Task: estimate the r2SCAN meta-GGA result for YbZn2 in Imma, no. 74.
Answer: real part of the dielectric constant at a wavelength of 633 nm -12 and imaginary part of the relative permittivity at 633 nm 19

Q: What does r2SCAN meta-GGA give for 2H-AlN?
A: The in-plane (ab) hole effective mass is 3.7 m_0 and the effective mass of holes in the c direction is 0.42 m_0.

Q: What does r2SCAN+rVV10 give for CaSc5Bi6 in C2/m, no. 12?
A: The ε_2^inter(3 eV) is 14 and the ε_2^inter(5 eV) is 9.8.

Q: What does r2SCAN+U give for Rb3CoF6 in C2/m, no. 12?
A: The band gap pressure coefficient is 2.0 meV/GPa, the theoretical change in band gap per unit volumetric strain is -0.07 eV, the theoretical rate of change of the minimum vertical gap with the natural logarithm of volume is -0.07 eV, the d(log moment)/d(log volume) is 0.01 and the modulus of hydrostatic compression is 37.4 GPa.

Q: What does r2SCAN+rVV10 give for La4CN in P2/m?
A: The average partial charge on lanthanum by Bader partitioning is 0.94 e, the average partial charge on carbon by Bader partitioning is -1.97 e and the average partial charge on nitrogen by Bader partitioning is -1.81 e.

Task: estimate the r2SCAN+rVV10 shifted to the HSE06 gap result for ZnAu2I4 in I-42m, no. 121.
Answer: theoretical absorption edge offset above E_g 0.03 eV, direct optical absorption onset E_onset at 10 μm⁻¹ 3.24 eV, α at 589 nm (direct transitions only) 1.1 per μm and maximum theoretical PV efficiency for a 0.5-micrometer-thick absorber (direct absorption only) 19.7 %

Task: estimate the r2SCAN meta-GGA result for La2Co3IrAs4 in P-4m2, no. 115.
Answer: largest sphere-integrated spin magnetic moment 1.41 Bohr magnetons

Q: What does r2SCAN meta-GGA give for Ti2RhPd in P4/mmm, no. 123?
A: The d(log moment)/d(log volume) is 1.60 and the modulus of hydrostatic compression is 183 GPa.

Q: What does r2SCAN meta-GGA give for MgCo4Zn8 in I4/mmm, no. 139?
A: The density of states at the Fermi level is 0.29 per eV per atom.

Task: estimate the r2SCAN meta-GGA result for Hf2Ir5Sn in Pbam.
Answer: theoretical energy band gap 0.00 eV

Task: estimate the r2SCAN+rVV10 result for CH3NdO7S in P41.
Answer: electron effective mass in the ab plane 35 m_0 and m_e* along c 2.5 m_0

Q: What does r2SCAN meta-GGA give for CaPd2GaGe in P4/nmm, no. 129?
A: The average partial charge on calcium by Bader partitioning is 1.44 e, the average partial charge on palladium by Bader partitioning is -0.82 e, the average partial charge on gallium by Bader partitioning is 0.24 e and the average partial charge on germanium by Bader partitioning is -0.04 e.

Task: estimate the r2SCAN meta-GGA result for SrPt2In2 in C2/m.
Answer: formation energy from the elements -0.78 eV per atom

Task: estimate the r2SCAN meta-GGA result for Zr3Ge in P42/n, no. 86.
Answer: cell volume per atom 21.1 A^3/atom

Task: estimate the r2SCAN meta-GGA result for Cu4Hf7S16 in R3m, no. 160.
Answer: formation energy from the elements -1.46 eV per atom

Task: estimate the r2SCAN meta-GGA result for CsCl-type NdHg.
Answer: CIE 1976 lightness 78, a* coordinate in CIELAB color space 2, CIE b* 1 and CIELAB chroma 2